First-principles data

- IGZO (InGaZnO4) in P2/m, Sn–Zn complex (Sn(Ga)–Zn(Ga)), Ga and Zn ordered in rows, charge +1, spin 1/2, about C1 symmetry, nucleus: In with 6 O at 2.15 to 2.23 Å, 4.64 Å from the atom with the most spin: DD-PBE0 on HSE06 geometries quadrupole coupling eQVzz/h of ¹¹⁵In 186 MHz, net spin on the atom (in its Voronoi cell) 0.000 electrons
- tantalum nitride (TaN) in Fm-3m, substrate-free layer, 3.08 nm thick, parallel to the (100) plane, number of atomic layers N = 14: PBEsol on rescaled r²SCAN geometries (remark: this method missed its lab check on elements' work functions; partly reconstructed from the ideal cut) work function 3.23 eV
- hexagonal gallium nitride, Mn–P complex (Mn(Ga)–P(N)), charge +2, spin 1, about C3v symmetry, nucleus: Ga with 4 N at 1.91 to 2.02 Å, 2.96 Å from the atom with the most spin, mean of 3 alike: HSE (remark: the isotropic part lacks core polarization) principal ⁶⁹Ga hyperfine value (smallest in size) 27.6 MHz, principal ⁶⁹Ga hyperfine value (middle in size) 28.3 MHz, principal ⁶⁹Ga hyperfine value (largest in size) 35.5 MHz
- Mn diffusion along the coincidence-site-lattice interface between Cu(111) and N-terminated WC-structured TaN(0001), 4:3 heterointerface supercell, azimuthal angle 30°, misfit strain of -0.6% and -0.6% accommodated in TaN: RPBE (remark: the same calculation in r2SCAN missed its lab check; an idealized interface) migration barrier of the pair of substitutional Mn and a vacancy on Cu sites (along [-101]) 0.74 eV, migration barrier of the pair of substitutional Mn and a vacancy on Cu sites (along [1-21]) 0.74 eV
- ordered Hf0.5Zr0.5O2 in Pc, Al–Al complex (Al(Zr)–Al(Zr)), polar orthorhombic phase, Hf and Zr in alternate (001) planes, charge -1, spin 1/2, about C1 symmetry, nucleus: O with 1 Al at 1.87 Å and 1 Hf at 2.21 Å, with the most spin: HSE (remark: this charge is never the stable one) principal ¹⁷O hyperfine value (smallest in size) 67.0 MHz, principal ¹⁷O hyperfine value (middle in size) 67.5 MHz, principal ¹⁷O hyperfine value (largest in size) -281 MHz, core-polarization part of the isotropic ¹⁷O hyperfine coupling 99.4 MHz
- Y at the Σ9 (114)[1-10] symmetric tilt grain boundary in bcc Mo, one solute atom per 0.84 nm²: RPBE (remark: only its sign in r2SCAN was checked against measurements) Rice-Wang change in the work of separation per solute atom (negative if embrittling) (solute at its most stable site on either fracture surface) -0.61 eV
- *CH2CHCH(CH2)O → *CH2CCH(CH2)O + *H over Ir(100): harmonic transition-state theory on optB88-vdW//rev-vdW-DF2 (remark: the same calculation in rev-vdW-DF2 missed its lab check on barriers) log10 of the forward rate constant in s⁻¹ (200 °C) 8.4, log10 of the forward rate constant in s⁻¹ (300 °C) 9.2, log10 of the forward rate constant in s⁻¹ (400 °C) 9.9, log10 of the backward rate constant in s⁻¹ (300 °C, per site at unit coverages) 7.6
- bare WC(0001), ending in W, ordered monolayer of the carboxylic acid C19H38O2 (R-COOH → RCOO* + ½ H2, R = octadecyl), 3.9 molecules per nm², 2 per cell: rev-vdW-DF2 (remark: this kind of calculation missed its lab check; a carboxylate has bent over, and binds through its carbon too) monolayer thickness (from the uncoated surface's top atom to the molecules', not counting H) 18.6 Å